DFT results

Q: What does HSE06 ΔSCF on r²SCAN+rVV10 geometries give for a surface O atom (bonded to Ga and In, and to Zn of the adsorbate; 0.1 Å below the adsorbate-free surface's top heavy atom) beside intact adsorbed ZnCl2 on InGaZnO₄ (amorphous, bare surface) (surface coverage 0.86 nm⁻²) (remark: its lab check passed, but had no case like this; one small patch, and a learned potential made the glass)?
A: The core-level O 1s binding energy (from the vacuum level of the adsorbate-free surface, calibrated to one measured line) is 536.52 eV and the core-level O 1s binding-energy shift (relative to the substrate's own line) is 0.47 eV.

Task: estimate the HSE06 ΔSCF on r²SCAN+rVV10 geometries result for an O atom (in OH; bonded to H, and to Si of the surface) of reacted OH (bonded to the surface, from which CH3 came loose) on amorphous SiO₂ surface at a coverage of 4.1 Si-CH₃ groups per nm² (surface coverage 0.69 nm⁻²) (remark: its lab check passed, but had no case like this; one small patch, and a learned potential made the glass; other products may be lower).
Answer: core-level O 1s binding energy (from the vacuum level of the adsorbate-free surface, calibrated to one measured line) 537.72 eV and core-level O 1s binding-energy shift (relative to the substrate's own line) 0.44 eV

Task: estimate the PBEsol ΔSCF on r²SCAN+rVV10 geometries result for a surface O atom (bonded to 3 Sn; 1.3 Å below the surface's top heavy atom; one of 12 alike) of clean rutile SnO₂(110) (remark: its lab check passed, but had no case like this).
Answer: core-level O 1s binding energy (from the vacuum level, calibrated to one measured line) 537.32 eV and core-level O 1s binding-energy shift (relative to the substrate's own line) 0.50 eV

Task: estimate the HSE06 ΔSCF on r²SCAN+rVV10 geometries result for a surface O atom (bonded to Hf, and to Si of the adsorbate; accepting an H bond from O; level with the adsorbate-free surface's top heavy atom) beside the adsorbed product of the step O-H* + Si(nPr)Cl3 → O-Si(nPr)Cl2* + HCl on OH-terminated m-HfO₂(-111) (terminal OH: 2.3 nm⁻², bridging OH: 2.3 nm⁻²) (surface coverage 0.76 nm⁻²) (remark: its lab check passed, but had no case like this; the product may have lower forms).
Answer: core-level O 1s binding energy (from the vacuum level of the adsorbate-free surface, calibrated to one measured line) 535.25 eV and core-level O 1s binding-energy shift (relative to the substrate's own line) 0.06 eV

Q: What does PBEsol ΔSCF on r²SCAN+rVV10 geometries give for an O atom (bonded to H and C, and to Ti of the surface) of intact adsorbed MeOH on clean TiN(100) slab (surface coverage 0.86 nm⁻²) (remark: its lab check passed, but had no case like this)?
A: The core-level O 1s binding energy (from the Fermi level, calibrated to one measured line) is 534.32 eV.

Task: estimate the r²SCAN ΔSCF on r²SCAN+rVV10 geometries result for a surface O atom (bonded to H and 2 Zn; accepting an H bond from N; 0.3 Å above the adsorbate-free surface's top heavy atom; one of 2 alike) beside intact adsorbed aniline on hydroxylated (0001) slab of wurtzite ZnO (bridging OH: 5.6 nm⁻²) (surface coverage 0.92 nm⁻²) (remark: the slab has an unscreened polarization field; the slab's own field lowers the top's lines by roughly 0.2 eV against the substrate's; a bond of the surface opens).
Answer: core-level O 1s binding energy (from the vacuum level of the adsorbate-free surface, calibrated to one measured line) 534.40 eV, core-level O 1s binding-energy shift (relative to the substrate's own line) 1.12 eV and initial-state part of the O 1s shift (relative to the substrate's own line) 0.09 eV

Q: What does RPBE ΔSCF on r²SCAN+rVV10 geometries give for an O atom (in Cl2MoO; bonded to Mo, and to 2 Co of the surface) of reacted MoOCl4 (split into Cl2MoO (on Co) and 2 × Cl (on Co)) on adsorbate-free Co (0001) facet (surface coverage 1.19 nm⁻²) (remark: its lab check passed, but had no case like this; other products may be lower)?
A: The core-level O 1s binding energy (from the Fermi level, calibrated to one measured line) is 530.69 eV.

Q: What does PBEsol ΔSCF on r²SCAN+rVV10 geometries give for an O atom (in C6H15O3Si; bonded to C and Si, and to Si of the surface) of reacted Si(OEt)4 (split into C6H15O3Si (on Si) and C2H5O (on Si)) on bare (100)-oriented silicon surface with asymmetric dimers in a primitive (2×2) pattern (surface coverage 0.85 nm⁻²) (remark: its lab check passed, but had no case like this; other products may be lower)?
A: The core-level O 1s binding energy (from the vacuum level of the adsorbate-free surface, calibrated to one measured line) is 539.08 eV.

Task: estimate the RPBE ΔSCF on r²SCAN+rVV10 geometries result for an O atom (bonded to C, and to Ru of the surface; one of 2 alike) of intact adsorbed Co(CO)3(NO) on clean RuAl(110) slab (surface coverage 1.00 nm⁻²) (remark: its lab check passed, but had no case like this; at best metastable, as a reacted form is lower).
Answer: core-level O 1s binding energy (from the Fermi level, calibrated to one measured line) 530.88 eV

Task: estimate the r²SCAN ΔSCF on r²SCAN+rVV10 geometries result for a surface O atom (bonded to 3 Al, and to Mo of the adsorbate; 0.1 Å below the adsorbate-free surface's top heavy atom) beside the adsorbed product of the step MoF6 → MoF5* + F* on bare α-Al2O3(0001) (coverage 0.73 per nm²) (remark: its lab check passed, but had no case like this; the product may have lower forms; less sure, as electrons probably drifted into a level that the hole pulls down).
Answer: core-level O 1s binding energy (from the vacuum level of the adsorbate-free surface, calibrated to one measured line) 536.07 eV, core-level O 1s binding-energy shift (relative to the substrate's own line) 0.74 eV and final-state (screening) part of the O 1s shift (relative to the substrate's own line) -0.38 eV

Task: estimate the r²SCAN ΔSCF on r²SCAN+rVV10 geometries result for an O atom (bonded to C, and to Mo of the surface) of intact adsorbed Mo(CO)6 on bare Mo(110) (coverage 0.89 per nm²) (remark: its lab check passed, but had no case like this; partly dissociated, with a bond stretched by over 18%).
Answer: core-level O 1s binding energy (from the Fermi level, calibrated to one measured line) 531.03 eV

Q: What does RPBE ΔSCF on r²SCAN+rVV10 geometries give for an O atom (bonded to C, and to Al of the surface; accepting an H bond from O) of intact adsorbed hexafluoroacetylacetone (enol) on clean NiAl(110) slab (surface coverage 1.08 nm⁻²) (remark: its lab check passed, but had no case like this)?
A: The core-level O 1s binding energy (from the Fermi level, calibrated to one measured line) is 531.15 eV.

Q: What does HSE06 ΔSCF on r²SCAN+rVV10 geometries give for a surface O atom (bonded to H and Ti, and to Ti of the adsorbate; 0.4 Å above the adsorbate-free surface's top heavy atom) beside the adsorbed product of the step O-H* + TiCl4 → O-TiCl3* + HCl on hydroxylated anatase TiO₂(001) surface (4.7 terminal OH/nm²) (surface coverage 0.78 nm⁻²) (remark: its lab check passed, but had no case like this; the real surface's full reconstruction is left out; the product may have lower forms)?
A: The core-level O 1s binding energy (from the vacuum level of the adsorbate-free surface, calibrated to one measured line) is 537.73 eV and the core-level O 1s binding-energy shift (relative to the substrate's own line) is 1.97 eV.

Q: What does PBEsol ΔSCF on r²SCAN+rVV10 geometries give for an O atom (in O2; bonded to O, and to Si of the surface) of reacted O2 (split into O (on N) and O (on Si)) on NH₂/NH-terminated a-Si₃N₄ (4.3 NH₂ nm⁻², 4.3 NH nm⁻²) (surface coverage 0.86 nm⁻²) (remark: its lab check passed, but had no case like this; one small patch, and a learned potential made the glass; the surface is metastable, as it has a lower form; other products may be lower; less sure, as electrons probably drifted into a level that the hole pulls down)?
A: The core-level O 1s binding energy (from the vacuum level of the adsorbate-free surface, calibrated to one measured line) is 534.53 eV.

Task: estimate the HSE06 ΔSCF on r²SCAN+rVV10 geometries result for a surface O atom (bonded to 3 Zr, and to Zr of the adsorbate; 1.0 Å below the adsorbate-free surface's top heavy atom) beside the adsorbed product of the step O-Zr(NEtMe)3* + H2O → O-Zr(NEtMe)2(OH)* + HNEtMe (earlier: Zr(NEtMe)4 binds at O-H and loses NEtMe as HNEtMe) on hydroxylated monoclinic ZrO2(-111), with 4.5 bridging OH per nm² (coverage 0.75 per nm²) (remark: its lab check passed, but had no case like this; the product may have lower forms).
Answer: core-level O 1s binding energy (from the vacuum level of the adsorbate-free surface, calibrated to one measured line) 534.60 eV and core-level O 1s binding-energy shift (relative to the substrate's own line) -0.03 eV

Q: What does r²SCAN ΔSCF on r²SCAN+rVV10 geometries give for a surface O atom (bonded to 3 Ru, and to Mo of the adsorbate; level with the adsorbate-free surface's top heavy atom) beside intact adsorbed MoOCl4 on O-precovered Ru(0001) (0.25 ML, hcp sites, 2×2) (surface coverage 0.99 nm⁻²) (remark: its lab check passed, but had no case like this; at best metastable, as a reacted form is lower)?
A: The core-level O 1s binding energy (from the Fermi level, calibrated to one measured line) is 530.88 eV.